DFT results

| compound | space group | functional | result |
|---|---|---|---|
| CoBa₂I₆ | C2/m, No. 12 | PBEsol+DMFT | maximum long-time d-shell magnetic moment in the paramagnetic phase 2.967 μ_B; largest instantaneous d-shell magnetic moment 2.977 μ_B |
| LaNi₄Ag | F-43m, No. 216 | PBEsol+DMFT | maximum long-time d-shell magnetic moment in the paramagnetic phase 0.196 μ_B; largest instantaneous d-shell magnetic moment 1.018 μ_B; quasiparticle mass renormalisation 1.817 |
| PbMn₂I₆ | C2/m, No. 12 | PBEsol+DMFT | maximum long-time d-shell magnetic moment in the paramagnetic phase 4.879 μ_B; largest instantaneous d-shell magnetic moment 4.891 μ_B |
| BaIr2Co | R3m | PBEsol+DMFT | maximum long-time d-shell magnetic moment in the paramagnetic phase 1.339 μ_B; largest instantaneous d-shell magnetic moment 1.762 μ_B; quasiparticle mass renormalisation 3.264 |